Simulation summary

| formula | space group | theory | remark | result |
|---|---|---|---|---|
| NaAlH4 (sodium aluminum hydride) | Cmcm | r2SCAN meta-GGA | - | calculated least direct gap 5.54 eV |
| Cu2FeO2(BO3) | P21/c | r²SCAN+U | - | electron density of states mass 14 m_e; effective density of conduction states at 300 K 1.3e+21 per cm³; distance to the next conduction band of its spin 0.00 eV; hole mass 2.3 m_e; hole density of states mass 2.1 m_e; effective density of valence states at 300 K 7.9e+19 per cm³ |
| Sc2O2BrCl | Pmm2 | HSE06 hybrid DFT | - | calculated band gap 4.9 eV |
| Ba2Mg4Sn3Ge (barium magnesium tin germanide) | P-4m2 | r2SCAN meta-GGA | - | plasma frequency 4.21 eV; rms Fermi velocity 9.24 ×10⁵ m/s; resistivity times mean free path 28.8 ×10⁻¹⁶ Ω m²; lowest plasma frequency 0.67 eV; highest plasma frequency 5.13 eV; resistivity times mean free path along best axis 19.5 ×10⁻¹⁶ Ω m² |
| K2InI3 (potassium indium iodide) | Immm | r²SCAN+rVV10 | - | mean Bader basin volume (K) 22.7 Å³; mean Bader basin volume (In) 33.3 Å³; mean Bader basin volume (I) 58.6 Å³ |
| Ca3BiRu4O14 (calcium bismuth ruthenium oxide) | R-3m | r2SCAN meta-GGA | - | bulk over shear modulus 1.73; longitudinal sound speed 7.06 km/s; transverse sound speed 4.03 km/s; mean sound speed 4.48 km/s; Debye temperature 582 K; minimum lattice thermal conductivity 1.6 W/(m K) |
| intermetallic SrMgAg2 | P6_3/mmc | r2SCAN meta-GGA | metallic, and in good metals electrons carry most of the heat | bulk over shear modulus 2.03; longitudinal sound speed 3.35 km/s; transverse sound speed 1.83 km/s; mean sound speed 2.04 km/s; Debye temperature 205 K; minimum lattice thermal conductivity 0.44 W/(m K) |
| Ni5GeSi | P4/mmm | HSE06 hybrid DFT | - | calculated band gap 0.0 eV |